According to a mean-field microkinetic model on RPBE//rev-vdW-DF2 (worse than guessing on published processes), thermal ALD of TiN on N/Ti-terminated TiN(100) from Ti(CH3)Cl3, then N2H4 (doses: 10 Pa for 2 s then 100 Pa for 10 s, with 5 s purges) (remark: this model missed its lab check; the model lacks some of a nitride's states, so a lack of growth may be false; growth from the precursor alone may be false; the model has no sink for the precursor's carbon, so any that stays limits growth; no growth of TiN; that may be false, as this functional puts deposition too far uphill) has a net N growth per cycle (100 °C) of 0.00 atoms/nm², a net Ti growth per cycle (100 °C) of 0.00 atoms/nm², a net N growth per cycle (200 °C) of 0.00 atoms/nm², a net Ti growth per cycle (200 °C) of 0.00 atoms/nm², a net N growth per cycle (300 °C) of 0.00 atoms/nm² and a net Ti growth per cycle (300 °C) of 0.00 atoms/nm².